r2SCAN+rVV10 run on individual Ag atom on an uncovered ZrN(100) substrate (remark: the program warned about an electronic state) finished: distance to the nearest Zr atom (at the easiest hop's saddle) = 2.84 Å, height above the clean surface's outermost atom (at the easiest hop's saddle) = 2.64 Å, Bader charge (at the easiest hop's saddle) = -0.58 e, magnitude of its Hirshfeld spin moment (at the easiest hop's saddle) = 0.00 μB